DFT results

Q: What does r2SCAN on r2SCAN+rVV10 geometries give for the reaction As-Se + HCl → As-Cl + H-Se of one molecule with one As-Se bond in amorphous phase of As2Se3 (one typical bond, r = 2.41 Å, θ(As–Se–As) = 93°, nearest neighbors of attacked As: 3 Se, of leaving Se: 2 As) (remark: the same calculation in r2SCAN+rVV10 missed its lab check on reaction energies; a learned potential made the glass)?
A: The energy of the product minus that of the free molecule plus the empty glass is 0.70 eV.

Task: estimate the r2SCAN+rVV10 result for the etch step Br2(g) → Br (on a further Si) + Br (on a further Si), with the surface's Si-Si parted (the first reaction of Br2 near the Si-Si back bond of (*Si)SiF3; once the site has reacted with 2 F2) on F-terminated Si(100)-(2×1) (one F per dimer atom) (in-plane cell area of 1.18 nm²) (remark: so low a frequency is only rough).
Answer: lower bound on the wavenumber of the unstable (imaginary) mode at the TS 41 cm^-1

Q: What does HSE06-D3//r2SCAN+rVV10 give for Pt(MeCp)Me3 adsorbed on bare wurtzite ZnO(10-10) (adsorbed without dissociation, 0.75/nm²) (remark: not checked against measurements; partly dissociated, with a bond stretched by over 18%)?
A: The adsorbate binding energy Eb (more negative = stronger binding) is -1.41 eV.

Q: What does DFT-r2SCAN give for Hf (P63/mmc) ([10-10] tensile deformation with full transverse and shear relaxation) (remark: past the first instability in r2SCAN)?
A: The [-12-10] lateral strain at a longitudinal tensile strain of 7.5% is -1.8 %, the [-12-10] lateral strain at a longitudinal tensile strain of 10% is -2.3 %, the [-12-10] lateral strain at a longitudinal tensile strain of 12.5% is -2.7 %, the [-12-10] lateral strain at a longitudinal tensile strain of 15% is -3.0 %, the [-12-10] lateral strain at a longitudinal tensile strain of 17.5% is -3.2 % and the [-12-10] lateral strain at a longitudinal tensile strain of 20% is -3.2 %.

Task: estimate the DFT-HSE06 result for the complex formed by sulfur incorporated on the oxygen sublattice and tin incorporated on the silicon sublattice (S_O–Sn_Si) in α-quartz SiO2 (charge +3, spin 1/2, about C1 symmetry, nucleus: S with 2 O at 1.55 Å, part of the defect and with the most spin) (remark: the isotropic part lacks core polarization).
Answer: smallest-magnitude principal component of A(³³S) -33.2 MHz, ³³S HFC tensor principal component (intermediate in magnitude) -42.3 MHz and ³³S HFC tensor principal component (largest in magnitude) 211 MHz

Task: estimate the r2SCAN on HSE06 geometries result for cobalt at an interstitial site (Co_i) in diamond-cubic Ge (Fd-3m) (at the measured lattice, charge +1, spin 1, about Td symmetry, nucleus: Ge with 4 Ge at 2.44 to 2.45 Å, 4.98 Å from the atom with the most spin, mean of 4 alike) (remark: the isotropic part lacks core polarization).
Answer: isotropic hyperfine coupling A_iso of the ⁷³Ge nucleus 1.19 MHz and uniaxial part (A∥ − A_iso)/2 of the Ge-73 hyperfine tensor 0.01 MHz

Q: What does PBEsol at r2SCAN's lattice give for the complex formed by hydrogen at an interstitial site and hydrogen at an interstitial site (H_i–H_i) in rhombohedral perovskite LaAlO3 (charge 0, Ci symmetry, local vibrational mode: the highest of 5, mainly a stretch of H-H)?
A: The harmonic vibrational frequency is 3682 cm^-1.

Q: What does transition-state theory on r2SCAN+rVV10 with PBEsol's prefactor give for a single Fe adatom at a close-packed step of V(110) (remark: this method missed its lab check on barriers; the adatom is metastable, as it's lower once it enters or rearranges the surface; functionals disagree on its spin)?
A: The rate constant k(25 °C) per path for hops along the step's lower edge is 4e+07 s⁻¹, the rate constant k(100 °C) per path for hops along the step's lower edge is 4.2e+08 s⁻¹, the rate constant k(250 °C) per path for hops along the step's lower edge is 6e+09 s⁻¹ and the rate constant k(400 °C) per path for hops along the step's lower edge is 2.6e+10 s⁻¹.

Task: estimate the optB88-vdW//rev-vdW-DF2 result for CH3O adsorbed on Ir(111) precovered with 1.9 hfac per nm² (1.61 nm² cell, hfac: hexafluoroacetylacetonate) (remark: the same calculation in rev-vdW-DF2 missed its lab check on clean surfaces; the clean surface's cell may differ in width).
Answer: ΔE_ads relative to the clean surface (positive = weaker adsorption) -0.11 eV

Task: estimate the r2SCAN+rVV10//rev-vdW-DF2 result for the surface reaction N2O* → NO* + N* on the (111) face of rhodium at an initial methylcyclopentadienyl (MeCp) coverage of 1.9 nm⁻² (A = 1.57 nm²) (remark: the same calculation in rev-vdW-DF2 missed its lab check on clean surfaces' barriers; the slab's lower magnetic state isn't used).
Answer: activation energy from the adsorbed reactant 0.32 eV, reverse reaction barrier with respect to separately adsorbed products 2.20 eV and transition-state level on the energy profile, with the gas-phase reactant as zero -0.69 eV

Task: estimate the transition-state theory on r2SCAN+rVV10 result for a single Sb adatom at a close-packed step of Au(100) (remark: this method missed its lab check on barriers).
Answer: hop frequency per pathway on the terrace at 25 °C 0.00072 s⁻¹, hop frequency per pathway on the terrace at 100 °C 0.93 s⁻¹, hop frequency per pathway on the terrace at 250 °C 3300 s⁻¹ and hop frequency per pathway on the terrace at 400 °C 300000 s⁻¹

Q: What does DFT-r2SCAN give for an In atom (bonded to 4 O; to 5 O without the defect; 2.41 Å from the defect) at interstitial H (charge +1; as a hydroxyl; nearest metals In at 2.4 Å, In at 2.4 Å, In at 3.0 Å, Ga at 3.1 Å and Ga at 3.1 Å) in amorphous oxide of In and Ga in the atomic ratio 2:1 (remark: such values missed their lab check, which had only other elements; a learned potential made the glass; the sign means little, as η is near 1)?
A: The ¹¹⁵In C_Q is 295 MHz and the asymmetry parameter η of the electric field gradient tensor is 0.99.

Task: estimate the ωB97M-V/C-PCM//B3LYP-D4 result for Ge–O bond cleavage in Ge(OH)3-OSiH3 (a cluster model of SiGe oxide) by aqueous OH⁻ (4 added explicit waters, c(etchant) = 1 mol/L, along the associative path) (remark: this method missed its lab check).
Answer: free energy of activation ΔG_act (25 °C, max. rise from reactants or any prior minimum) 28.1 kJ/mol and log10(k_Eyring/s⁻¹) per bond at 25 °C with 1 mol/L etchant 7.9

Task: estimate the rev-vdW-DF2 result for the reaction SiH4* → SiH3* + H* on Si-terminated tetragonal WSi2(112) precovered with 18.5 W per nm² (1.24 nm² cell) (remark: this method missed its lab check on clean surfaces' barriers; the surface itself rearranges; the layer rearranges into a higher form than its reference, and a lower one may exist; the layer is metastable; only an estimate, as no saddle converged).
Answer: transition-state level on the energy profile, with the gas-phase reactant as zero -2.36 eV

Q: What does DFT-r2SCAN give for an O atom (bonded to 1 Ga and 2 Zn; 2.55 Å from the defect) at interstitial H (charge -1; as H on metal; nearest metals Zn at 1.7 Å, Zn at 1.8 Å, Zn at 1.9 Å, Zn at 2.6 Å and Zn at 3.3 Å) in amorphous oxide of Ga and Zn in the atomic ratio 1:2 (remark: not checked against measurements; a learned potential made the glass; usually not the lowest form at this charge; without the cell's charged background, about 0.2 eV higher per unit of positive charge; with the core hole its sign may differ)?
A: The O 1s XPS binding energy shift (initial-state approximation) referenced to the mean of all O sites in the defect-free film is -0.63 eV and the defect-induced initial-state shift in the O 1s binding energy of the same atom is -0.34 eV.

Q: What does HISS give for copper incorporated on the zirconium sublattice (Cu_Zr) in monoclinic ZrO2 (total magnetic moment 3 μB for q = +2 and 2 μB for q = +1) (remark: the same atoms are lower as another defect; the spin is unsure)?
A: The configuration coordinate displacement ΔQ for the +2/+1 transition is 2.79 amu^½ Å and the ΔR_max between charge states +2 and +1 is 0.16 Å.

Task: estimate the DFT-r2SCAN result for a missing As atom near the Al2O3/GaAs(001) interface, As-terminated on the GaAs side (3.6 Å into the GaAs from interface 1, the upper As-terminated (001) face of GaAs against Al2O3, at a site bonded to 4 Ga) (remark: one site in one model; includes a wider rearrangement of the stack; the defect moves or rebonds away from this site; not converged with the cell's size; the same calculation in HSE06 missed its lab check).
Answer: thermodynamic charge transition level ε(+1/-1) referenced to the GaAs valence band maximum 0.35 eV

Q: What does DFT-r2SCAN give for an In atom (bonded to 5 O and 1 H; to 6 O without the defect; 2.27 Å from the defect) at interstitial H (charge -1; as H on metal; nearest metals In at 1.8 Å, In at 2.3 Å, In at 2.4 Å, In at 3.6 Å and In at 3.7 Å) in amorphous oxide of In and Zn in the atomic ratio 5:1 (remark: such values missed their lab check, which had only other elements; a learned potential made the glass; usually not the lowest form at this charge; includes a lasting rearrangement of the glass; the sign means little, as η is near 1)?
A: The ¹¹⁵In C_Q is 155 MHz and the asymmetry parameter η of the electric field gradient tensor is 0.99.

Q: What does r2SCAN+rVV10 give for 2-atom tin cluster on the (111) surface of silver (most favorable adsorption geometry found, cluster unreacted with the surface) (remark: this method missed its lab check)?
A: The average adatom–adatom binding energy per atom of the cluster, isolated-adatom reference (positive = attractive) is 0.38 eV, the energy cost of splitting off one atom as an isolated adatom is 0.75 eV and the average energy per atom needed to remove all atoms of the cluster from the surface to vacuum as free atoms is 3.34 eV.

Q: What does DFT-r2SCAN give for polar orthorhombic (Pca21) Hf0.5Zr0.5O2 with Mg on 6.25% of the cation sites and compensating vacancies on 3.12% of the O sites ((111) film at +2% biaxial strain, one quasi-random Hf15Zr15Mg2O62 cell, uniform polarization reversal through the tetragonal structure) (remark: the same calculation in r2SCAN+rVV10 missed its lab check; the tetragonal structure is distorted; real films switch at far lower fields)?
A: The Ec,int from the path's maximum slope, forward direction is 11.1 MV/cm and the Ec,int from the path's maximum slope, backward direction is 8.9 MV/cm.

Q: What does DFT-r2SCAN give for an O atom (bonded to 3 In and 1 Ga at 2.03 to 2.26 Å) in amorphous indium gallium zinc oxide with an atomic ratio of In:Ga:Zn = 3:1:1 (quenched structure 6, no defects) (remark: such values missed their lab check; a learned potential made the glass)?
A: The ¹⁷O quadrupolar coupling constant C_Q is -1.28 MHz and the asymmetry parameter η of the electric field gradient tensor is 0.85.

Q: What does PBE0-D3(BJ) on r2SCAN+rVV10 geometries give for one H2O molecule in amorphous phase of MgSiO3 (guest in the most stable position of one cell, its centre 2.4 Å from the nearest atom of the empty glass, nearest guest–host pair H–O at 1.79 Å) (remark: not checked against measurements; a learned potential made the glass; for the intact gas, which may also react with the glass)?
A: The E(host + dissolved gas) − E(host) − E(free gas) is -0.81 eV.

Q: What does transition-state theory with Eckart tunneling on ωB97M-V//ωB97X-D3(BJ) give for the gas-phase protolysis Ru(Me-amd)2(CO)2 + CH3OH → Ru(Me-amd)(CH3O)(CO)2 + HMe-amd (HMe-amd: N,N'-dimethylacetamidine, Me-amd: N,N'-dimethylacetamidinate) (remark: this method missed its lab check on rates)?
A: The decadic logarithm of the fraction of reactive collisions in the infinite-pressure limit at 100 °C is -14.5, the decadic logarithm of the fraction of reactive collisions in the infinite-pressure limit at 200 °C is -11.0, the decadic logarithm of the fraction of reactive collisions in the infinite-pressure limit at 300 °C is -9.1 and the decadic logarithm of the fraction of reactive collisions in the infinite-pressure limit at 400 °C is -8.5.

Task: estimate the transition-state theory on RPBE with r2SCAN+rVV10's prefactor result for a single Hf adatom at a close-packed step of W(110) (remark: the same calculation in r2SCAN+rVV10 missed its lab check on barriers).
Answer: hop frequency per pathway on the terrace at 25 °C 4500 s⁻¹, hop frequency per pathway on the terrace at 100 °C 230000 s⁻¹, hop frequency per pathway on the terrace at 250 °C 2e+07 s⁻¹ and hop frequency per pathway on the terrace at 400 °C 2.4e+08 s⁻¹